Computed values

AuB₃As₃ (Pm, #6)
functional: GFN1-xTB (tight binding)
average DOS within approximately ±0.2 eV of the Fermi level: 0.204 states/eV per atom

ZrTiMo₂Si₄ (Pmm2, #25), uniaxial strain ε = -2% along [001]
functional: PBEsol
average DOS within approximately ±0.2 eV of the Fermi level: 0.573 states/eV per atom

Sn2CGe (R3m), +2% uniaxial strain along [1-100]
functional: r2SCAN
average DOS within approximately ±0.2 eV of the Fermi level: 0.157 states/eV per atom
average v_F: 4.278 10⁵ m/s

WMo4As4P (Cm)
functional: SCAN
average DOS within approximately ±0.2 eV of the Fermi level: 0.386 states/eV per atom

ordered Ta₀.₂₅Nb₀.₇₅C (P6̄m2, #187), +2.4% biaxial strain in (0001), no Poisson relaxation
functional: r2SCAN
remark: doubtful
average DOS within approximately ±0.2 eV of the Fermi level: 0.459 states/eV per atom

VMoC₂ (P4/mmm, #123)
functional: PBE
average DOS within approximately ±0.2 eV of the Fermi level: 0.573 states/eV per atom
average v_F: 5.240 10⁵ m/s

C15 ZrMo₂ (Fd3̄m, #227)
functional: r2SCAN
average DOS within approximately ±0.2 eV of the Fermi level: 0.517 states/eV per atom

PdSi (P4/nmm)
functional: PBEsol
average DOS within approximately ±0.2 eV of the Fermi level: 0.246 states/eV per atom
average v_F: 7.304 10⁵ m/s

Ti₂ZrMoC₄ (P2/m, #10)
functional: PBE
average DOS within approximately ±0.2 eV of the Fermi level: 0.388 states/eV per atom

Ta₂Cl (C2/m, #12)
functional: r2SCAN
average DOS within approximately ±0.2 eV of the Fermi level: 0.653 states/eV per atom
average v_F: 4.101 10⁵ m/s

Mg3GaAs (Pm-3m)
functional: RPBE+SOC
average DOS within approximately ±0.2 eV of the Fermi level: 0.567 states/eV per atom

2H-Au, strained +1.8% in shear between [11̄00] and [0001]
functional: r2SCAN
average DOS within approximately ±0.2 eV of the Fermi level: 0.286 states/eV per atom
average v_F: 13.78 10⁵ m/s
strain-induced change in total energy: 0.458 meV per atom
τ: 0.476 GPa

TiSnTe₄ (P2/m, #10)
functional: rSCAN
average DOS within approximately ±0.2 eV of the Fermi level: 0.443 states/eV per atom

TaGe₂ (I4/mmm, #139), at 9 GPa
functional: PBE
average DOS within approximately ±0.2 eV of the Fermi level: 0.483 states/eV per atom

TiTaC₂ (R3̄m, #166), +0.5% isotropic strain within the (0001) plane
functional: PBEsol
average DOS within approximately ±0.2 eV of the Fermi level: 0.296 states/eV per atom
average v_F: 6.720 10⁵ m/s
strain-induced change in total energy: 0.960 meV per atom
⟨σ_∥⟩ (tension positive): 3.053 GPa

ordered Ta₀.₅Nb₀.₅N (C2/m, #12), at 3 GPa
functional: PBE
average DOS within approximately ±0.2 eV of the Fermi level: 0.363 states/eV per atom